First-principles data

PtLa2Ge3 in P-3m1, (11-21) slab
functional: r2SCAN
surface energy σ: 1.05 J m-2

AlPtLi2 in F-43m, (110) slab
functional: r2SCAN
surface energy σ: 1.11 J m-2

yttrium pentaphosphide (YP5) in P2_1/m, (100) slab
functional: r2SCAN
surface energy σ: 0.73 J m-2

FeTlO3 in Pnma, (100) slab
functional: r2SCAN+U
surface energy σ: 1.07 J m-2

Mg3TeSe2 in Cc, (010) slab
functional: r2SCAN+rVV10
surface energy σ: 0.54 J m-2

orthorhombic platinum monosilicide in Pnma, (111) slab
functional: r2SCAN
surface energy σ: 1.36 J m-2

GePN3 in P2_1, (10-1) slab
functional: r2SCAN
surface energy σ: 1.36 J m-2

alpha-AgSbS2 in C2/c, (102) surface
functional: r2SCAN+rVV10
surface energy σ: 0.43 J m-2

C11H15BF2 in P-1, (01-1) slab
functional: r2SCAN+rVV10
surface energy σ: 0.12 J m-2

Zr4TaAl3 in I4/mcm, (321) surface
functional: r2SCAN
surface energy σ: 1.95 J m-2

La2Sr2O5 in Cmce, (201) slab
functional: r2SCAN
surface energy σ: 1.02 J m-2

CaAs2P in P-1, (100) slab
functional: r2SCAN+rVV10
surface energy σ: 0.55 J m-2

Ru3PdGa4 in Pmmm, (010) surface
functional: r2SCAN
surface energy σ: 1.79 J m-2

cryolite-type trisodium hexafluorochromate, (011) slab
functional: r2SCAN+U
surface energy σ: 0.56 J m-2

ZnCu6Si in Fm-3m, (331) slab
functional: r2SCAN
surface energy σ: 1.52 J m-2

GaCoFe3 in Cm, (001) slab
functional: r2SCAN
surface energy σ: 2.08 J m-2

SnGa3Co4 in R-3m, (01-18) slab
functional: r2SCAN
surface energy σ: 1.29 J m-2

Zr2Ag3F14 in C2/m, (100) slab
functional: r2SCAN
surface energy σ: 0.36 J m-2

sulvanite Cu3NbS4 in P-43m, (110) surface
functional: r2SCAN+rVV10
surface energy σ: 0.81 J m-2

trinickel boride (Ni3B) in Pnma, (120) slab, NM calculation
functional: r2SCAN
surface energy σ: 2.73 J m-2

SnHgLi2Se4 in I-42m, (211) slab
functional: r2SCAN
surface energy σ: 0.44 J m-2

Ru7W in P-6m2, (20-21) slab
functional: r2SCAN
surface energy σ: 3.18 J m-2

anorpiment (diarsenic trisulfide) in P-1, (001) slab
functional: r2SCAN+rVV10
surface energy σ: 0.15 J m-2

SnZnSbP in I2_12_12_1, (001) slab
functional: r2SCAN+rVV10
surface energy σ: 0.66 J m-2